First-principles data

Within TPSS, orthorhombic ordered NbAs0.5P0.5 (Imm2, no. 44) (-0.5% uniaxial strain along [100]) is found to have a calculated band gap of 0.00 eV.